formula	case	method	remark	core-level Zn 2p binding-energy shift (relative to its element's mean in the defect-free film) [eV]
non-crystalline InGaZnO₄	Zn atom (neighbours O at 1.86, 1.99, 2.13 and 2.20 Å; nearest metal Ga at 2.91 Å; 2.14 Å from the defect) at an O vacancy (charge +2; the missing O was bonded to 2 Ga and 1 Zn; nearest metals Zn at 2.1 Å, Ga at 2.4 Å, Zn at 2.9 Å, Ga at 2.9 Å and In at 3.1 Å)	HSE06 ΔSCF on r2SCAN geometries	not checked against measurements; a learned potential made the glass; without the cell's charged background, about 0.2 eV higher per unit of positive charge	0.47
amorphous Ga-Zn-O with Ga:Zn = 1:1	Zn atom (with a share of the trapped electrons; neighbours O at 2.03, 2.08 and 2.09 Å; nearest metal Ga at 2.50 Å; 1.66 Å from the defect) at an O vacancy holding one H (charge -1; as H on metal; the missing O was bonded to 2 Ga and 1 Zn; nearest metals Zn at 1.7 Å, Ga at 1.7 Å, Ga at 2.1 Å, Zn at 3.4 Å and Ga at 3.5 Å)	HSE06 ΔSCF on r2SCAN geometries	not checked against measurements; a learned potential made the glass; metals trap two of the electrons; without the cell's charged background, about 0.2 eV higher per unit of positive charge	0.03